Calculated properties

Q: What does transition-state theory on r2SCAN+rVV10 give for HfCl4 adsorbed on a full inhibitor layer of CF3C2H4SH (bound by CF3C2H4SH + OH* → C3H4SF3* + H2O; 3.3 per nm²), less one molecule per cell, on amorphous HfO2 with 6.7 OH per nm² (1.19 nm² cell) (remark: not checked against measurements; one patch of a glass that a learned potential made; with estimated vibrations)?
A: The activation energy of non-dissociative desorption at 250 °C (Arrhenius) is 1.58 eV, the log10 of the pre-exponential for desorption of the adsorbed molecule without reaction, in s⁻¹, at 250 °C is 17.2, the 150 °C rate constant for desorption as the intact molecule, as log10(k/s⁻¹) is -1.6, the 250 °C rate constant for desorption as the intact molecule, as log10(k/s⁻¹) is 2.0 and the 350 °C rate constant for desorption as the intact molecule, as log10(k/s⁻¹) is 4.4.

Q: What does transition-state theory on r2SCAN+rVV10 give for tricarbonyl(trimethylenemethane)ruthenium adsorbed on a full inhibitor layer of (dimethylamino)dimethyl(3,3,3-trifluoropropyl)silane (bound by SiMe2(C2H4CF3)(NMe2) + H* → SiC5H10F3* + C2H7N; 2.1 per nm²), less one molecule per cell, on amorphous SiO$_{2}$ surface bearing 4.1 OH groups per nm² (in-plane cell area 1.45 nm²) (remark: not checked against measurements; one patch of a glass that a learned potential made; the slab has a lower form; with estimated vibrations)?
A: The activation energy of non-dissociative desorption at 250 °C (Arrhenius) is 0.54 eV, the log10 of the pre-exponential for desorption of the adsorbed molecule without reaction, in s⁻¹, at 250 °C is 17.6, the 150 °C rate constant for desorption as the intact molecule, as log10(k/s⁻¹) is 11.0 and the 250 °C rate constant for desorption as the intact molecule, as log10(k/s⁻¹) is 12.3.